Simulation summary

[r2SCAN meta-GGA] Ba1 Pd3 Zn2 (10-10) [#191]: surface formation energy = 1.1 J/m²
[DFT (PBEsol)] In1 Ni2 Y2 (010) [#65], no spin: surface formation energy = 1.3 J/m²